Calculated properties

According to r2SCAN, Al substituting for Ti at the coincidence interface of C54 TiSi2(001) with Si-terminated 3C-SiC(111) (most stable site, one solute atom per 0.59 nm², matched at 3:7 surface cells, rotated by 10.7°, SiC strained by 1.6% and 1%, with a the shortest axis and c the longest) (remark: an idealized interface, with no sites tried inside the SiC) has a minimum Al-Si distance from the solute of 2.53 angstrom, a minimum Al-Ti distance from the solute of 2.77 angstrom, a Q_Bader(Al solute) of 1.67 e, a Hirshfeld magnetic moment of the Al solute of 0.00 μ_B and a V_Vor(Al solute) of 15.1 Å³.